Simulation summary

CaGaI3 (C2/m), (110) surface, 12.9 Å film by DFT-LDA (remark: doubtful: it includes the strain energy of another functional's geometry) → E_surf 0.24 J/m^2
Cs5F4Cl (C2/m), (100) surface, 12.5 Å film by DFT-LDA (remark: doubtful: it includes the strain energy of another functional's geometry) → E_surf 0.28 J/m^2
Ta₄Pb₃CdO₁₄ (R3̄m, no. 166) by MACE-MPA-0+D3(BJ) (machine-learned potential) → G_H 83.73 GPa, VRH Young's modulus 216.5 GPa, highest zone-center phonon frequency of the computed cell 853.7 1/cm, enthalpy of mixing ΔH_mix from the Fd3̄m end members Pb₂Ta₂O₇ and Cd₂Ta₂O₇ -20.11 meV atom⁻¹, Poisson's ratio ν_H in the Hill approximation 0.293, longitudinal sound velocity v_l (polycrystalline) 5.585 km s⁻¹
CuPt-ordered In2PAs (R3m), (11-20) surface, 4.2 Å film by WC → CBM depth below vacuum 3.43 eV
GaIn₄Sc₅ (P4/mmm, no. 123), neutral Sc-on-Ga antisite defect, periodic cell with 40 atoms by BEEF-vdW → density of electronic states g(E) within roughly 0.4 eV on either side of the Fermi level 0.938 states/eV per atom
PtPd9Sn2 (P4/mmm), Sb substituting for Sn, 1 in 8 by r²SCAN → ΔE_sub 0.39 eV
B3 magnesium selenide, Cr-for-Mg substitution, dopant: Cr, 12.5% by r²SCAN → total magnetization of the cell 4 μB, maximum site-projected spin moment 3.688 μB
Y₆AsSb₅ (C2/m, no. 12) by GGA-PBEsol → density of electronic states g(E) within roughly 0.4 eV on either side of the Fermi level 0.161 states/eV per atom
Ca₂CuO₃ (dicalcium cuprate) (Immm, no. 71), Cl-for-O substitution (next to 2 Cu), 1 in every 15 substituted by HSE12s (remark: doubtful: the cell isn't fully relaxed) → density of electronic states g(E) within roughly 0.4 eV on either side of the Fermi level 0.009 states/eV per atom
Mo3RuCo2Si3 (P3m1), (11-20) surface, 7.9 Å film by r²SCAN+rVV10 → calculated energy band gap 0.00 eV
Heusler InAg₂Sc by SG4 (remark: doubtful) → density of electronic states g(E) within roughly 0.4 eV on either side of the Fermi level 0.455 states/eV per atom
GaZn₂V (P4/mmm, no. 123), neutral Zn-on-vanadium antisite defect, periodic cell with 32 atoms by r²SCAN → mean radial shift ⟨Δr⟩ of the defect's first neighbours (negative if inward) 0.020 Å, maximum displacement of a host atom from its unrelaxed position 0.044 Å
Al₅GaAs₄Sb₂ (P3m1, no. 156) by r²SCAN → unit-cell parameter a 4.118 Å, c-axis length 20.41 Å
Zr2TiIr2In3 (Amm2), (010) surface, 19.3 Å film by HSE → density of electronic states g(E) within roughly 0.2 eV on either side of the Fermi level 0.417 states/eV per atom
Y4SnN2S (P-6m2), Se substituting for S, 1 in 4 by SOGGA → density of electronic states g(E) within roughly 0.4 eV on either side of the Fermi level 0.331 states/eV per atom
CrTi₂Zr₂N₅ (I4/mmm, no. 139) by r²SCAN → density of electronic states g(E) within roughly 0.4 eV on either side of the Fermi level 0.374 states/eV per atom, spin polarisation near the Fermi level 7.01 %, maximum site-projected spin moment 2.763 μB
Rb2ZrBr6 (Fm-3m), (111) surface, 12.3 Å film by GW (G0W0 from r²SCAN) → calculated direct gap E_g,dir 5.781 eV
rock-salt HfC (Fm-3m), Ga substituting for Hf, 1 in 16 by r²SCAN-L → ΔE_sub 5.82 eV
Al₃B₂As₅(112̄0) slab (R3m, no. 160), 5.6 Å thick film by HSE → valence band maximum below the vacuum level 4.80 eV
Hg₂CdS₂Se (Cmc2₁, no. 36) by Stillinger-Weber (force field) → G_H 26.76 GPa, VRH Young's modulus 70.11 GPa, Poisson's ratio ν_H in the Hill approximation 0.310, longitudinal sound velocity v_l (polycrystalline) 3.726 km s⁻¹, polycrystalline shear wave velocity 1.955 km s⁻¹, Debye temperature (elastic) 219.9 K
Ni₆PdPt (P4/mmm, no. 123) by PBEsol+DMFT → largest long-lived d-shell local moment in the paramagnetic state 0.457 μB, largest instantaneous d-shell magnetic moment 1.056 μB
MnMg₃N₃ (Cmcm, no. 63), neutral Mn vacancy, periodic cell with 28 atoms by BEEF-vdW → calculated max. energy gap near E_F 0.227 eV, calculated E_gap (HOMO-LUMO) 0.051 eV
Ta7W (P-4m2) by WC (remark: doubtful: it includes the strain energy of another functional's geometry) → enthalpy of mixing ΔH_mix with respect to pure Pm3̄n tungsten and Pm3̄n tantalum 6.577 meV atom⁻¹
In₄S₂Se₃Te, neutral Te-on-S antisite defect (site 1 of 2) in a sheet, periodic cell with 20 atoms by r²SCAN+SOC (remark: doubtful) → valence band maximum below the vacuum level 5.84 eV